monoclinic C5H8N4OS [P21/c]; r2SCAN+rVV10; energy of formation -0.2 eV/atom
monoclinic CsFe2Br8 [C2/m]; r2SCAN+U+rVV10; nearest neighbours (Fe–Br) 2.32 Å; nearest neighbours (Cs–Br) 3.63 Å
tetragonal BaCu2 [I41/amd]; r2SCAN; energy of formation 0.0 eV/atom
Na3TbBi2S6 [C2/m]; r2SCAN; volume 24 Å³/atom
Sr3Ag2Bi4 [C2/m]; r2SCAN+rVV10; interband ε2 (0.5 eV) 42; interband ε2 (0.75 eV) 36; interband ε2 (1 eV) 27; interband ε2 (1.25 eV) 19; interband ε2 (1.5 eV) 12; interband ε2 (2 eV) 11
monoclinic CaCu2GaF8 [C2/m]; r2SCAN; site moments (Cu) 0.43 μB
La2Au6Si3 [P-62m]; r2SCAN; electrons per atom (filled shells, La 5d) 2.2; band centre from the Fermi level (filled shells, La 5d) -3.11 eV; electrons per atom (filled shells, La 4f) 0.2; band centre from the Fermi level (filled shells, La 4f) -2.40 eV; electrons per atom (filled shells, Au 5d) 9.6; band centre from the Fermi level (filled shells, Au 5d) -5.20 eV
hexagonal Zr2PN [P63/mmc]; r2SCAN; energy of formation -1.7 eV/atom